Ag6Ge2O7 (P2_1, #4), uniaxial [001] strain of +1%; DFT (PBEsol); energy relative to the unstrained structure: 0.091 meV per atom; axial stress under uniaxial loading (tensile positive): 0.181 GPa
ordered InAs0.5P0.5 (P4/mmm, #123), +1.5% [001]/[110] shear strain; BEEF-vdW (remark: doubtful: the k-mesh, or the interpolation on it, may be too coarse); energy relative to the unstrained structure: 0.205 meV per atom; shear stress: 0.245 GPa
Mn6S4SeTe (Cm), +0.5% uniaxial strain along [001]; SevenNet-0 (machine-learned potential) (remark: not the ground state); energy relative to the unstrained structure: 0.083 meV per atom; axial stress under uniaxial loading (tensile positive): 0.219 GPa
Hg2MgS3 (Cc, #9), uniaxial [010] strain of -1.2%; MACE-MPA-0 (machine-learned potential); energy relative to the unstrained structure: 0.559 meV per atom; axial stress under uniaxial loading (tensile positive): -0.579 GPa
WY6O12 (R-3, #148), uniaxial [0001] strain of -1%; MACE-MPA-0 (machine-learned potential); energy relative to the unstrained structure: 0.886 meV per atom; axial stress under uniaxial loading (tensile positive): -2.046 GPa
Sc4AsSe3 (Cmmm, #65), uniaxial [010] strain of +3%; SevenNet-l3i5 (machine-learned potential); energy relative to the unstrained structure: 6.845 meV per atom; axial stress under uniaxial loading (tensile positive): 3.453 GPa
Ga2Al2B3As7 (R3m), -1.5% biaxial strain in the (0001) plane; DFT (PBEsol); energy relative to the unstrained structure: 5.137 meV per atom; half-trace of the in-plane stress tensor (compression negative): -2.987 GPa
GaAl3SbAs3 (P3m1), +1.2% biaxial strain in the (0001) plane; MACE-MPA-0 (machine-learned potential); energy relative to the unstrained structure: 2.891 meV per atom; half-trace of the in-plane stress tensor (compression negative): 1.515 GPa
Al5InN6 (P3m1, #156), -1% (0001) biaxial strain; PET-MAD-S 1.6 (machine-learned potential); energy relative to the unstrained structure: 2.679 meV per atom; half-trace of the in-plane stress tensor (compression negative): -3.998 GPa
digallium pentatelluride (I4/m, #87), uniaxial [100] strain of +1%; PET-OMat-S+D3(BJ) (machine-learned potential); energy relative to the unstrained structure: 0.429 meV per atom; axial stress under uniaxial loading (tensile positive): 0.449 GPa
PtSrF6 (Fm-3m, #225), +4.5% biaxial strain in (001), no Poisson relaxation; SevenNet-0 (machine-learned potential); energy relative to the unstrained structure: 29.09 meV per atom; half-trace of the in-plane stress tensor (compression negative): 3.687 GPa
ordered In0.125Ga0.875Te0.375Se0.625 (P3m1, #156), +3% biaxial strain in (0001), no Poisson relaxation; rev-vdW-DF2; energy relative to the unstrained structure: 12.74 meV per atom; half-trace of the in-plane stress tensor (compression negative): 2.430 GPa
SiCl3 (R-3), -1.6% biaxial strain in the (0001) plane; optB88-vdW; energy relative to the unstrained structure: 1.726 meV per atom; half-trace of the in-plane stress tensor (compression negative): -0.688 GPa
Al2SrCa2As4 (C2/m, #12), +2.25% [001]/[010] shear strain; DFT (PBEsol); energy relative to the unstrained structure: 0.607 meV per atom; shear stress: 0.393 GPa; density of states N(E) averaged over approximately E_F ± 0.2 eV: 0.027 states/eV per atom
ordered Al0.5Ga0.5PTe2Se2 (P1, #1), uniaxially strained by +1% along [100], zero transverse strain; MACE-MPA-0 (machine-learned potential); energy relative to the unstrained structure: 0.368 meV per atom; axial stress under uniaxial loading (tensile positive): 0.370 GPa
Ba2Au3In4Ga (P-4m2), -1.5% biaxial strain in the (100) plane; DFT (PBEsol) (remark: doubtful); energy relative to the unstrained structure: 4.000 meV per atom